{"compound": "CaPdGe", "space_group": "Pnma", "method": "r2SCAN, with independent particles", "film's extinction coefficient k at 365 nm": 2.02, "film's refractive index n at 365 nm": 1.85}
{"compound": "BaZn2O3", "space_group": "Immm, orthorhombic", "method": "r2SCANh", "electronic permittivity": 4.13, "lowest optical vibration at Γ [cm⁻¹]": 93, "highest vibration at Γ, with the longitudinal shift [cm⁻¹]": 618}
{"compound": "Ga2TeSe2", "space_group": "I4_1md, tetragonal", "method": "r²SCAN", "bulk modulus [GPa]": 26}
{"compound": "Tl2Ag2SnTe4", "space_group": "Fmm2, orthorhombic", "method": "r²SCAN", "density [g/cm³]": 7.27, "energy above competing phases [meV/atom]": -3, "cohesive energy [eV/atom]": 2.73}
{"compound": "NdPtIn", "space_group": "P-62m, hexagonal", "method": "r2SCAN, with independent particles", "film's extinction coefficient k at 193 nm": 1.83, "film's refractive index n at 193 nm": 1.22}
{"compound": "Sr2PdIn3", "space_group": "P3m1, trigonal", "method": "r²SCAN", "volume [Å³ per atom]": 29.0}
{"compound": "YHfF7", "space_group": "P21", "method": "DD-RSH-CAM with spin-orbit coupling", "computed band gap [eV]": 13.59}
{"compound": "Pd5B2", "space_group": "C2/c, monoclinic", "method": "phonons alone in r2SCAN, at 300 K", "mean free path of electrons at 300 K in r2SCAN [nm]": 8.5}
{"compound": "LaSnO", "space_group": "P4/nmm", "method": "HSE06", "density [g/cm³]": 6.50, "energy above competing phases [meV/atom]": -47}
{"compound": "(0001) Ga2BP3O12 surface", "space_group": "P6_3/m, hexagonal", "method": "r²SCAN", "ionization energy [eV]": 6.99}
{"compound": "BiTaO4", "space_group": "Pnna", "method": "AMSET without the carriers' screening of phonons (r2SCAN's bands fitted to HSE06's, with spin-orbit coupling)", "mobility of holes at 600 K by AMSET [cm²/(V s)]": 1, "peak power factor with holes at 600 K by AMSET [μW/(cm K²)]": 3.9, "Seebeck coefficient with 10¹⁹ holes per cm³ at 600 K by AMSET [μV/K]": 534, "peak figure of merit with holes at 600 K for an assumed lattice": 0.20, "mobility of holes at 600 K by AMSET along the second-best axis [cm²/(V s)]": 1, "rate at which polar phonons scatter holes in the pure crystal at 600 K [per ps]": 578.0}
{"compound": "hafnium oxysulfide", "space_group": "P2_13, cubic", "method": "r²SCAN", "static dielectric constant": 15.4}
{"compound": "Y3ThBi4", "space_group": "Cmmm, orthorhombic", "method": "r2SCAN+rVV10", "bulk modulus [GPa]": 65}
{"compound": "ordered Bi2Se1.5S1.5", "space_group": "Pmc2_1, orthorhombic", "method": "r2SCAN+rVV10", "shear modulus [GPa]": 17, "Young's modulus [GPa]": 44}
{"compound": "In5As3Se3", "space_group": "Cm", "method": "r2SCAN+rVV10", "density [g/cm³]": 5.42, "energy above competing phases [meV/atom]": 17, "cohesive energy [eV/atom]": 3.26}
{"compound": "NaLuTi2O6", "space_group": "Pmn2_1, orthorhombic", "method": "HSEsol", "computed least direct gap [eV]": 4.18, "density [g/cm³]": 6.17, "energy above competing phases [meV/atom]": 1}
{"compound": "Ga2As2Te5", "space_group": "C2/m", "method": "r2SCAN+rVV10", "volume [Å³ per atom]": 28.3}
{"compound": "(0001) Y2CH surface", "space_group": "R-3m, rhombohedral", "method": "r²SCAN", "surface energy [J/m²]": 0.64}
{"compound": "wolframite indium niobate", "method": "r2SCAN+rVV10", "density [g/cm³]": 6.27, "energy above competing phases [meV/atom]": -58, "cohesive energy [eV/atom]": 6.01}
{"compound": "La2InGe2", "space_group": "P4/mbm", "system": "(100) surface", "method": "r2SCAN+rVV10", "work function [eV]": 3.63}
{"compound": "AgCuCdSiTe4", "space_group": "I-4, tetragonal", "method": "TASK", "computed excess of the least direct gap over the band gap in TASK [eV]": 0.00}
{"compound": "WMo3", "space_group": "Fm-3m", "system": "(110) surface", "method": "r²SCAN", "work function [eV]": 4.63}
{"compound": "LuSc3Mn4Si4", "space_group": "Pm, monoclinic", "method": "r2SCAN+rVV10", "magnetic moment [μB per atom]": 0.00}
{"compound": "AgInGeSe4", "space_group": "I-4, tetragonal", "method": "HSE06", "computed band gap [eV]": 1.88, "expt.": "AgInGeSe4 (tetragonal): band gap 1.58 eV"}
{"compound": "Dy2MgTiO6", "space_group": "P2_1/c, monoclinic", "system": "temperature: 300", "method": "Boltzmann equation in the hybrid HSE06", "mean lattice thermal conductivity at 300 K by the Boltzmann equation in HSE06 [W/(m K)]": 4.75, "lattice thermal conductivity in its worst direction at 300 K by the Boltzmann equation in HSE06 [W/(m K)]": 4.54, "ratio of the best direction's lattice thermal conductivity to the worst's at 300 K by the Boltzmann equation in HSE06": 1.11, "mean width of the phonons, as a share of their frequency, at 300 K by the Boltzmann equation in HSE06 [%]": 2.67, "share of the lattice thermal conductivity that is tunnelling between modes at 300 K by the Boltzmann equation in HSE06 [%]": 10.55}
{"compound": "HP3-silicon disulfide", "method": "r²SCAN", "electronic permittivity by r2SCAN": 4.85}
{"compound": "MgZr2O5", "space_group": "Cmcm, orthorhombic", "method": "HSE06", "computed band gap [eV]": 6.04}
{"compound": "Ag2CuSbTe4", "space_group": "I-42m", "system": "(116) surface", "method": "r2SCAN+rVV10", "remark": "perhaps lowered by a distortion", "surface energy [J/m²]": 0.43}
{"compound": "(210) zinc-blende thallium phosphide surface", "method": "r²SCAN", "surface energy [J/m²]": 0.44}
{"compound": "Sc3Mg2Tc", "space_group": "P-3m1, trigonal", "method": "r²SCAN", "volume [Å³ per atom]": 20.3}
{"compound": "AgCr2Te4", "space_group": "Fd-3m, cubic", "method": "r²SCAN", "shear modulus [GPa]": 13, "Young's modulus [GPa]": 37}
{"compound": "ScIn3S6", "space_group": "R3, rhombohedral", "method": "r²SCAN", "lattice thermal conductivity along a at 300 K by the Boltzmann equation in r2SCAN [W/(m K)]": 2.61, "lattice thermal conductivity along b at 300 K by the Boltzmann equation in r2SCAN [W/(m K)]": 2.61, "lattice thermal conductivity along c at 300 K by the Boltzmann equation in r2SCAN [W/(m K)]": 3.09, "free path beyond which half of the heat is carried at 300 K by the Boltzmann equation in r2SCAN [nm]": 57.2, "mean lattice thermal conductivity with one isotope of each element at 300 K by the Boltzmann equation in r2SCAN [W/(m K)]": 2.77, "share of the heat-carrying phonons' scattering that is by four-phonon collisions at 300 K by the Boltzmann equation in r2SCAN [%]": 6.9}